Computed values

Task: estimate the HSE06 without dispersion (on r2SCAN+D4's structures) result for Nb$_{2}$O$_{7}$Te (#5) (scheme: MBD-FI, parts: layers).
Answer: exfoliation energy (HSE06, no vdW correction) 19.8 meV/Å^2

Q: What does HSE06 without dispersion (on r2SCAN+rVV10's structures) give for O$_{4}$SSn (#62) (scheme: MBD-FI, parts: layers)?
A: The exfoliation energy (HSE06, no vdW correction) is 15.9 meV/Å^2.